Computed values

Formula & Space group & System & Theory & Formation energy [eV] \\
\hline
cesium silver hafnium selenide Cs$_2$Ag$_2$HfSe$_4$ & #21 & V$_{\mathrm{Cs}}^{×}$, 36-atom supercell, elemental reference states & r2SCAN & 3.44 \\